Simulation summary

Within r2SCAN+U, CrSnO$_4$ [#14] (remark: without LO-TO splitting) is found to have a maximum zone-center phonon frequency (no LO-TO splitting) of 759 1/cm. SrBiO$_2$(NO$_3$) [#8] was studied in r²SCAN (remark: without LO-TO splitting), where its maximum zone-center phonon frequency (no LO-TO splitting) equals 1429 1/cm. CaRu2O6 [P-31m] was studied in PBEsol+U (remark: without LO-TO splitting), where its maximum zone-center phonon frequency (no LO-TO splitting) equals 653 1/cm. Mg2Ga2Se4S [P-3m1] was studied in r2SCAN+rVV10 (remark: without LO-TO splitting), where its maximum zone-center phonon frequency (no LO-TO splitting) equals 347 1/cm. Ga$_2$SeS$_2$ [#9] was studied in r²SCAN (remark: without LO-TO splitting), where its maximum zone-center phonon frequency (no LO-TO splitting) equals 397 1/cm. LiLa(CO$_3$)$_2$ [#15] was studied in r²SCAN (remark: without LO-TO splitting), where its maximum zone-center phonon frequency (no LO-TO splitting) equals 1517 1/cm. ordered ZnSnSb$_{1.5}$P$_{0.5}$ [#5] was studied in r2SCAN+rVV10 (remark: without LO-TO splitting), where its maximum zone-center phonon frequency (no LO-TO splitting) equals 321 1/cm. Within r²SCAN, La$_3$As$_5$O$_{12}$ [#217] (remark: has imaginary modes; without LO-TO splitting) is found to have a maximum zone-center phonon frequency (no LO-TO splitting) of 769 1/cm. Within r²SCAN, Mg$_3$Sn$_2$O$_7$ [#36] (remark: has imaginary modes; without LO-TO splitting) is found to have a maximum zone-center phonon frequency (no LO-TO splitting) of 709 1/cm. BaCu$_2$HfS$_4$ [#23] was studied in r²SCAN (remark: without LO-TO splitting), where its maximum zone-center phonon frequency (no LO-TO splitting) equals 364 1/cm. Within r²SCAN, KSmP$_4$O$_{12}$ [#15] (remark: without LO-TO splitting) is found to have a maximum zone-center phonon frequency (no LO-TO splitting) of 1353 1/cm. SrLa$_2$Cr$_2$O$_7$ [#139] was studied in r2SCAN+U (remark: without LO-TO splitting), where its maximum zone-center phonon frequency (no LO-TO splitting) equals 716 1/cm. Within r2SCAN+rVV10, TiMo$_2$Se$_4$S$_2$ [#156] (remark: has imaginary modes; without LO-TO splitting) is found to have a maximum zone-center phonon frequency (no LO-TO splitting) of 406 1/cm. CaTiN2 [Pmmn] was studied in r²SCAN (remark: without LO-TO splitting), where its maximum zone-center phonon frequency (no LO-TO splitting) equals 844 1/cm. Within r2SCAN+U, Cs4Ni3F10 [Cmce] (remark: without LO-TO splitting) is found to have a maximum zone-center phonon frequency (no LO-TO splitting) of 482 1/cm. Within r2SCAN+U, MnTiF$_6$ [#225] (remark: has imaginary modes; without LO-TO splitting) is found to have a maximum zone-center phonon frequency (no LO-TO splitting) of 650 1/cm. SrCuTeO$_6$ [#149] was studied in r²SCAN (remark: without LO-TO splitting), where its maximum zone-center phonon frequency (no LO-TO splitting) equals 705 1/cm. IrNb$_3$(PO$_4$)$_6$ [#146] was studied in r²SCAN (remark: without LO-TO splitting), where its maximum zone-center phonon frequency (no LO-TO splitting) equals 1235 1/cm. L21 Pd$_2$MnAl was studied in r²SCAN (remark: without LO-TO splitting), where its maximum zone-center phonon frequency (no LO-TO splitting) equals 254 1/cm. Ca2Ga2O5 [Ima2] was studied in r²SCAN (remark: without LO-TO splitting), where its maximum zone-center phonon frequency (no LO-TO splitting) equals 754 1/cm. LiPb$_2$B$_5$O$_{10}$ [#11] was studied in r²SCAN (remark: without LO-TO splitting), where its maximum zone-center phonon frequency (no LO-TO splitting) equals 1421 1/cm. Within r²SCAN, Na$_2$CdCl$_4$ [#55] (remark: without LO-TO splitting) is found to have a maximum zone-center phonon frequency (no LO-TO splitting) of 238 1/cm. BaV$_2$O$_2$F$_8$ [#2] was studied in r2SCAN+rVV10 (remark: without LO-TO splitting), where its maximum zone-center phonon frequency (no LO-TO splitting) equals 1086 1/cm. Within r²SCAN, Mg$_2$ZnN$_2$ [#12] (remark: without LO-TO splitting) is found to have a maximum zone-center phonon frequency (no LO-TO splitting) of 686 1/cm.